96.9HfO2·3.1Nb2O5 glass; r2SCAN+rVV10 (remark: a learned potential made the glass; this method failed its lab check; its conductivities tend to be low); thermal conductivity at 600 K from Allen-Feldman theory: 1.04 W/(m K)
amorphous Ge50Se24Te17S9; r2SCAN+rVV10 (remark: a learned potential made the glass; this method failed its lab check; its conductivities tend to be low); thermal conductivity at 100 K from Allen-Feldman theory: 0.171 W/(m K); thermal conductivity at 150 K from Allen-Feldman theory: 0.183 W/(m K); thermal conductivity at 200 K from Allen-Feldman theory: 0.188 W/(m K); thermal conductivity at 250 K from Allen-Feldman theory: 0.190 W/(m K); thermal conductivity at 400 K from Allen-Feldman theory: 0.193 W/(m K); thermal conductivity at 500 K from Allen-Feldman theory: 0.194 W/(m K)
As43Se57 glass; r2SCAN+rVV10 (remark: a learned potential made the glass; this method failed its lab check; its conductivities tend to be low); thermal conductivity at 100 K from Allen-Feldman theory: 0.137 W/(m K); thermal conductivity at 150 K from Allen-Feldman theory: 0.147 W/(m K); thermal conductivity at 200 K from Allen-Feldman theory: 0.151 W/(m K); thermal conductivity at 250 K from Allen-Feldman theory: 0.153 W/(m K); thermal conductivity at 400 K from Allen-Feldman theory: 0.156 W/(m K); thermal conductivity at 500 K from Allen-Feldman theory: 0.157 W/(m K)
amorphous Hf33Al30Y24Ta13 oxide; r2SCAN+rVV10 (remark: a learned potential made the glass; this method failed its lab check; its conductivities tend to be low); thermal conductivity at 600 K from Allen-Feldman theory: 1.01 W/(m K)
amorphous Al80Si20 oxide; r2SCAN+rVV10 (remark: a learned potential made the glass; this method failed its lab check; its conductivities tend to be low); thermal conductivity at 600 K from Allen-Feldman theory: 1.66 W/(m K)
Ge23Sb18Se59 glass; r2SCAN+rVV10 (remark: a learned potential made the glass; this method failed its lab check; its conductivities tend to be low); thermal conductivity at 600 K from Allen-Feldman theory: 0.161 W/(m K)
46.1SnO2·21.2In2O3·32.7SiO2 glass; r2SCAN+rVV10 (remark: a learned potential made the glass; this method failed its lab check; its conductivities tend to be low); thermal conductivity at 100 K from Allen-Feldman theory: 0.383 W/(m K); thermal conductivity at 150 K from Allen-Feldman theory: 0.500 W/(m K); thermal conductivity at 200 K from Allen-Feldman theory: 0.578 W/(m K); thermal conductivity at 250 K from Allen-Feldman theory: 0.631 W/(m K); thermal conductivity at 400 K from Allen-Feldman theory: 0.717 W/(m K); thermal conductivity at 500 K from Allen-Feldman theory: 0.744 W/(m K)
94.2ZrO2·5.8Ta2O5 glass; r2SCAN+rVV10 (remark: a learned potential made the glass; this method failed its lab check; its conductivities tend to be low); thermal conductivity at 600 K from Allen-Feldman theory: 1.17 W/(m K)
amorphous Si55Y36Mg9 oxide; r2SCAN+rVV10 (remark: a learned potential made the glass; this method failed its lab check; its conductivities tend to be low); thermal conductivity at 600 K from Allen-Feldman theory: 0.896 W/(m K)
Sb28Se52S20 glass; r2SCAN+rVV10 (remark: a learned potential made the glass; this method failed its lab check; its conductivities tend to be low); thermal conductivity at 600 K from Allen-Feldman theory: 0.169 W/(m K)
60La2O3·40HfO2 glass; r2SCAN+rVV10 (remark: a learned potential made the glass; this method failed its lab check; its conductivities tend to be low); thermal conductivity at 600 K from Allen-Feldman theory: 0.829 W/(m K)
amorphous Sb22Te59Se19; r2SCAN+rVV10 (remark: a learned potential made the glass; this method failed its lab check; its conductivities tend to be low); thermal conductivity at 100 K from Allen-Feldman theory: 0.150 W/(m K); thermal conductivity at 150 K from Allen-Feldman theory: 0.156 W/(m K); thermal conductivity at 200 K from Allen-Feldman theory: 0.158 W/(m K); thermal conductivity at 250 K from Allen-Feldman theory: 0.159 W/(m K); thermal conductivity at 400 K from Allen-Feldman theory: 0.160 W/(m K); thermal conductivity at 500 K from Allen-Feldman theory: 0.161 W/(m K)
As48Te52 glass; r2SCAN+rVV10 (remark: a learned potential made the glass; this method failed its lab check; its conductivities tend to be low); thermal conductivity at 600 K from Allen-Feldman theory: 0.133 W/(m K)
Ge20Sb12Se68 glass; r2SCAN+rVV10 (remark: a learned potential made the glass; this method failed its lab check; its conductivities tend to be low); thermal conductivity at 100 K from Allen-Feldman theory: 0.126 W/(m K); thermal conductivity at 150 K from Allen-Feldman theory: 0.134 W/(m K); thermal conductivity at 200 K from Allen-Feldman theory: 0.138 W/(m K); thermal conductivity at 250 K from Allen-Feldman theory: 0.140 W/(m K); thermal conductivity at 400 K from Allen-Feldman theory: 0.142 W/(m K); thermal conductivity at 500 K from Allen-Feldman theory: 0.142 W/(m K)
47.8ZnO·41.1SnO2·11.1In2O3 glass; r2SCAN+rVV10 (remark: a learned potential made the glass; this method failed its lab check; its conductivities tend to be low); thermal conductivity at 600 K from Allen-Feldman theory: 0.908 W/(m K)
amorphous Zn51In33Mg16 oxide; r2SCAN+rVV10 (remark: a learned potential made the glass; this method failed its lab check; its conductivities tend to be low); thermal conductivity at 600 K from Allen-Feldman theory: 0.857 W/(m K)
Si0.72Y0.21Al0.07O0.744N0.744 glass; r2SCAN+rVV10 (remark: a learned potential made the glass; this method failed its lab check; its conductivities tend to be low); thermal conductivity at 100 K from Allen-Feldman theory: 0.412 W/(m K); thermal conductivity at 150 K from Allen-Feldman theory: 0.618 W/(m K); thermal conductivity at 200 K from Allen-Feldman theory: 0.772 W/(m K); thermal conductivity at 250 K from Allen-Feldman theory: 0.887 W/(m K); thermal conductivity at 400 K from Allen-Feldman theory: 1.09 W/(m K); thermal conductivity at 500 K from Allen-Feldman theory: 1.16 W/(m K)
Ga22Te53S25 glass; r2SCAN+rVV10 (remark: a learned potential made the glass; the alloy has partly unmixed; this method failed its lab check; its conductivities tend to be low); thermal conductivity at 600 K from Allen-Feldman theory: 0.140 W/(m K)
amorphous Ge47Te36Se17; r2SCAN+rVV10 (remark: a learned potential made the glass; this method failed its lab check; its conductivities tend to be low); thermal conductivity at 100 K from Allen-Feldman theory: 0.151 W/(m K); thermal conductivity at 150 K from Allen-Feldman theory: 0.159 W/(m K); thermal conductivity at 200 K from Allen-Feldman theory: 0.162 W/(m K); thermal conductivity at 250 K from Allen-Feldman theory: 0.164 W/(m K); thermal conductivity at 400 K from Allen-Feldman theory: 0.166 W/(m K); thermal conductivity at 500 K from Allen-Feldman theory: 0.166 W/(m K)
amorphous Hf53Ti19Ta18Zr10 oxide; r2SCAN+rVV10 (remark: a learned potential made the glass; this method failed its lab check; its conductivities tend to be low); thermal conductivity at 600 K from Allen-Feldman theory: 0.990 W/(m K)
LaO1.225N0.183 glass; r2SCAN+rVV10 (remark: a learned potential made the glass; this method failed its lab check; its conductivities tend to be low); thermal conductivity at 600 K from Allen-Feldman theory: 0.765 W/(m K)
In6Ge5Se89 glass; r2SCAN+rVV10 (remark: a learned potential made the glass; this method failed its lab check; its conductivities tend to be low); thermal conductivity at 100 K from Allen-Feldman theory: 0.125 W/(m K); thermal conductivity at 150 K from Allen-Feldman theory: 0.130 W/(m K); thermal conductivity at 200 K from Allen-Feldman theory: 0.133 W/(m K); thermal conductivity at 250 K from Allen-Feldman theory: 0.134 W/(m K); thermal conductivity at 400 K from Allen-Feldman theory: 0.135 W/(m K); thermal conductivity at 500 K from Allen-Feldman theory: 0.136 W/(m K)
Si0.88Zr0.12O0.878N0.748 glass; r2SCAN+rVV10 (remark: a learned potential made the glass; this method failed its lab check; its conductivities tend to be low); thermal conductivity at 600 K from Allen-Feldman theory: 1.31 W/(m K)
30.7In2O3·39.2ZnO·30.1ZrO2 glass; r2SCAN+rVV10 (remark: a learned potential made the glass; this method failed its lab check; its conductivities tend to be low); thermal conductivity at 600 K from Allen-Feldman theory: 0.961 W/(m K)
42.6Ta2O5·21.3Ga2O3·36.1TiO2 glass; r2SCAN+rVV10 (remark: a learned potential made the glass; this method failed its lab check; its conductivities tend to be low); thermal conductivity at 100 K from Allen-Feldman theory: 0.388 W/(m K); thermal conductivity at 150 K from Allen-Feldman theory: 0.527 W/(m K); thermal conductivity at 200 K from Allen-Feldman theory: 0.627 W/(m K); thermal conductivity at 250 K from Allen-Feldman theory: 0.700 W/(m K); thermal conductivity at 400 K from Allen-Feldman theory: 0.825 W/(m K); thermal conductivity at 500 K from Allen-Feldman theory: 0.867 W/(m K)
Si0.63Al0.37O1.232N0.389 glass; r2SCAN+rVV10 (remark: a learned potential made the glass; this method failed its lab check; its conductivities tend to be low); thermal conductivity at 100 K from Allen-Feldman theory: 0.457 W/(m K); thermal conductivity at 150 K from Allen-Feldman theory: 0.688 W/(m K); thermal conductivity at 200 K from Allen-Feldman theory: 0.859 W/(m K); thermal conductivity at 250 K from Allen-Feldman theory: 0.984 W/(m K); thermal conductivity at 400 K from Allen-Feldman theory: 1.21 W/(m K); thermal conductivity at 500 K from Allen-Feldman theory: 1.28 W/(m K)
55Ta2O5·35.7TiO2·9.3BaO glass; r2SCAN+rVV10 (remark: a learned potential made the glass; this method failed its lab check; its conductivities tend to be low); thermal conductivity at 600 K from Allen-Feldman theory: 0.798 W/(m K)
Ge17Sb18Te65 glass; r2SCAN+rVV10 (remark: a learned potential made the glass; this method failed its lab check; its conductivities tend to be low); thermal conductivity at 600 K from Allen-Feldman theory: 0.156 W/(m K)
Si0.95Al0.05O0.208N1.178 glass; r2SCAN+rVV10 (remark: a learned potential made the glass; this method failed its lab check; its conductivities tend to be low); thermal conductivity at 100 K from Allen-Feldman theory: 0.491 W/(m K); thermal conductivity at 150 K from Allen-Feldman theory: 0.802 W/(m K); thermal conductivity at 200 K from Allen-Feldman theory: 1.04 W/(m K); thermal conductivity at 250 K from Allen-Feldman theory: 1.23 W/(m K); thermal conductivity at 400 K from Allen-Feldman theory: 1.55 W/(m K); thermal conductivity at 500 K from Allen-Feldman theory: 1.66 W/(m K)
72.4Ta2O5·27.6SiO2 glass; r2SCAN+rVV10 (remark: a learned potential made the glass; this method failed its lab check; its conductivities tend to be low); thermal conductivity at 600 K from Allen-Feldman theory: 0.738 W/(m K)
Si0.94Ca0.06O1.248N0.461 glass; r2SCAN+rVV10 (remark: a learned potential made the glass; the cells have voids; this method failed its lab check; its conductivities tend to be low); thermal conductivity at 100 K from Allen-Feldman theory: 0.404 W/(m K); thermal conductivity at 150 K from Allen-Feldman theory: 0.590 W/(m K); thermal conductivity at 200 K from Allen-Feldman theory: 0.725 W/(m K); thermal conductivity at 250 K from Allen-Feldman theory: 0.825 W/(m K); thermal conductivity at 400 K from Allen-Feldman theory: 1.01 W/(m K); thermal conductivity at 500 K from Allen-Feldman theory: 1.07 W/(m K)
Ge25Se8S67 glass; r2SCAN+rVV10 (remark: a learned potential made the glass; this method failed its lab check; its conductivities tend to be low); thermal conductivity at 600 K from Allen-Feldman theory: 0.171 W/(m K)